Simulation summary

Q: What does HSE06 give for SnVS$_3$Se (#6) (remark: doubtful: it includes the strain energy of another functional's geometry)?
A: The energy of formation is -0.63 eV per atom.